Computed values

Tl2CdPbS4 in I-42m by r2SCAN -> mean atomic volume 26.5 Å³ per atom
tetragonal GaZnTiZr in I-4m2 by AM05 -> density of states within about 0.2 eV of the Fermi energy 0.820 states/eV per atom, mean Fermi speed 3.096 10⁵ m/s
orthorhombic MgHF in Pmn2_1 by B1WC -> calculated direct gap E_g,dir 6.191 eV, median energy of optical excitations 10.30 eV
orthorhombic SnZrO4 in Pmmm by MACE-MPA-0+D3(BJ) (machine-learned potential) -> energy relative to the I41md ordering -41.07 meV atom⁻¹
NbW2CoAl2 in Pmma by r2SCAN+rVV10 -> density of states within about 0.4 eV of the Fermi energy 0.728 states/eV per atom
trigonal Al4Cu2AgIr in P3m1 by MACE-MPA-0 (machine-learned potential) -> mean atomic volume 15.3 Å³ per atom
tetragonal ZnMgBa2N in P4/mmm by SCAN+rVV10 -> formation energy -0.37 eV atom⁻¹
orthorhombic ordered Ga0.625Al0.375P in Amm2 by PBEsol -> calculated band gap E_g 1.45 eV
tetragonal AuRbF4 in P4/mmm, at 10 GPa by HSE06 -> density of states within about 0.2 eV of the Fermi energy 0.091 states/eV per atom
monoclinic Ta2CdO6 in C2/m by MACE-MPA-0 (machine-learned potential) (remark: without LO-TO splitting) -> highest phonon wavenumber at q = 0 (without LO–TO splitting) 809 cm⁻¹
tetragonal Ag8Ni in I4/mmm by EAM (force field) -> lowest ω_opt(Γ) (< 0 if imaginary) 85.36 cm⁻¹
Pb2ZnO2Cl2 in C2/m by r2SCAN+rVV10 -> mean atomic volume 19.8 Å³ per atom
cubic RhFe4Nb in F-43m, ↑↑↓↓ spin order by LDA -> magnetic moment per atom 0.00 Bohr magnetons per atom
orthorhombic CH3Br in Cmc2_1 by r2SCAN-L -> calculated direct gap E_g,dir 4.851 eV
orthorhombic RhScSi in Pnma by v2-sregTM -> density of states within about 0.4 eV of the Fermi energy 0.470 states/eV per atom
rhombohedral MnMg2Br6 in R-3 by r2SCAN+rVV10 -> max. atomic spin moment m_s 4.508 μ_B